First-principles data

Crystal, Method, Remark, Thermodynamic threshold energy at 0 K [eV]
gas-phase ion-pair formation e⁻ + GeCl(NMe2)2 → Ge(NMe2)2⁺ + Cl⁻ + e⁻, PBE0-D3(BJ)//ωB97X-D3(BJ), not checked against measurements, 6.03